First-principles data

BiOF (bismuthyl fluoride) in P63mc | r2SCAN meta-GGA (remark: doubtful: two programs disagree under PBEsol) | ε_s 130.4
MgCdS2 in Pmn21, uniaxially strained by +2.4% along [001], zero transverse strain | DFT (PBEsol) | ε_s 8.2
NbLu2KO6 in C2/m | r2SCAN meta-GGA | ε_s 16.9
PbTiO3 (lead(II) titanate) in P21/m, under biaxial strain of +1.5% in the (100) plane | r2SCAN meta-GGA | ε_s 26.8; vs experiment: unstrained PbTiO3 (perovskite, P4mm): static permittivity = 200 (approximate value)
Pd2Ti2GeSi in R3m, under biaxial strain of +2.4% in the (0001) plane | r2SCAN meta-GGA (remark: doubtful) | ε_s 25.8
Na4Ag2Br5Cl in Cmmm | r2SCAN meta-GGA | ε_s 11.0
GaZn2NaO4 in I-42m | r2SCAN meta-GGA | ε_s 7.4
BaAcGaO4 in I4mm | DFT (PBEsol) | ε_s 26.7